DFT results

[HSE06, on the structure from r²SCANh, of the electrons alone, at long wavelengths] grossular (Ca3Al2Si3O12): refractive index in HSE06 = 1.726, birefringence in HSE06 = 0.000 [experimental value: refractive index 1.735 (grossular garnet, natural mineral)]
[DFT (r2SCAN)] Hg1 Mg2 O3 in P-3m1, (10-11) slab: surface energy = 0.8 J/m²
[DFT (r2SCAN)] chalcopyrite cadmium germanium phosphide: lattice thermal conductivity along a at 300 K by the Boltzmann equation in r2SCAN = 13.97 W/(m K), lattice thermal conductivity along b at 300 K by the Boltzmann equation in r2SCAN = 13.97 W/(m K), lattice thermal conductivity along c at 300 K by the Boltzmann equation in r2SCAN = 13.97 W/(m K), free path beyond which half of the heat is carried at 300 K by the Boltzmann equation in r2SCAN = 339.4 nm, mean lattice thermal conductivity with one isotope of each element at 300 K by the Boltzmann equation in r2SCAN = 14.46 W/(m K), share of the heat-carrying phonons' scattering that is by four-phonon collisions at 300 K by the Boltzmann equation in r2SCAN = 12.0 % [experimental value: thermal conductivity 11 W/(m K) (chalcopyrite, 300 K)]
[DFT (r2SCAN)] mercuric oxide (HgO) in I4/mmm: bulk modulus = 130 GPa [experimental value: HgO (Pnma): bulk modulus 44 GPa]
[DFT (r2SCAN)] Ni1 Pr1 Sb1 in P63/mmc: width of the hyperbolic range of photon energy = 0.08 eV, chroma C* = 8, lightness L* = 66.6, redness a* = 5, yellowness b* = 5, least plasma energy over polarisations = 1.84 eV
[the Bethe-Salpeter equation (on r²SCAN's bands)] barium cerium(IV) phosphate (BaCe(PO4)2) in C2/m: binding energy of the lowest singlet exciton by the Bethe-Salpeter equation = 1.402 eV, height of the first bright exciton above the lowest singlet = 306 meV, separation of the lowest singlet from the first that isn't dark = 289 meV, total oscillator strength of the first bright exciton = 0.11 per nm³, best-polarised oscillator strength of the first bright exciton = 0.3 per nm³, height of the lowest singlet exciton above the lowest triplet = 48.9 meV
[AMSET without the carriers' screening of phonons (r²SCAN's bands fitted to HSE06's, with spin-orbit coupling)] Mg5 S4 Se1 in I4/mmm: mobility of holes at 300 K by AMSET = 12 cm²/(V s), peak power factor with holes at 300 K by AMSET = 3.8 μW/(cm K²), Seebeck coefficient with 10¹⁹ holes per cm³ at 300 K by AMSET = 339 μV/K, peak figure of merit with holes at 300 K for an assumed lattice = 0.10, mobility of holes at 300 K by AMSET along the second-best axis = 13 cm²/(V s), rate at which polar phonons scatter holes in the pure crystal at 300 K = 107.5 per ps
[Ziman's formula (on r²SCAN's electron-phonon coupling, with PBEsol's spin-orbit correction)] Ga1 Sc2 Sn3 in I41/amd: rise of the phonon-limited resistivity with temperature at 300 K = 0.352 % per K
[r²SCAN+rVV10] MgBe2Te3 in Cmc21, (310) surface: surface energy = 0.5 J/m²
[r²SCAN+rVV10] ScInSe3 in Cmc21, (010) surface: surface energy = 0.1 J/m²
[DFT (r2SCAN)] Y4BS3 in Cmmm: energy of formation = -1.9 eV per atom
[hybrid DFT (HSE06)] AgCuGeSe3 in Cc: energy of formation = -0.3 eV per atom